DFT results

SnGe4SiN8 (space group Pm), -2.4% uniaxial strain along [100], other dimensions held
functional: PBEsol
remark: doubtful
strain energy: 5.120 meV atom⁻¹

Mg4SiGe (space group P4/mmm), -1.5% uniaxial strain along [100]
functional: PBE
strain energy: 1.610 meV atom⁻¹
uniaxial stress (tension positive): -1.535 GPa

HfWCoSi2 (space group I-4m2), -1.5% biaxial strain in the (001) plane
functional: PET-OMat-S (machine-learned potential)
strain energy: 4.810 meV atom⁻¹
⟨σ∥⟩ (tension positive): -3.572 GPa

C, sheet, +4% uniaxial strain in its plane, at right angles to a shortest lattice vector
functional: GFN1-xTB (tight binding)
strain energy: 42.72 meV atom⁻¹
uniaxial membrane stress (negative in compression): 12.83 N/m

ordered Sn0.5Ge2.5N4 (space group R-3m), -2.4% biaxial strain in the (11-20) plane, other dimensions held
functional: MACE-MPA-0 (machine-learned potential)
strain energy: 19.30 meV atom⁻¹
⟨σ∥⟩ (tension positive): -12.50 GPa

HfWO4 (space group P21), +3.6% uniaxial strain along [100]
functional: PBE
strain energy: 10.59 meV atom⁻¹
uniaxial stress (tension positive): 8.545 GPa

AlBNAs (space group R3m), -2.25% biaxial strain in the (0001) plane, other dimensions held
functional: PBEsol
strain energy: 17.09 meV atom⁻¹
⟨σ∥⟩ (tension positive): -10.06 GPa

PtNi3Al4 (space group P4/mmm), +3.6% shear strain between [001] and [110]
functional: PET-MAD-S 1.6 (machine-learned potential)
strain energy: 5.550 meV atom⁻¹
σ_shear: 3.946 GPa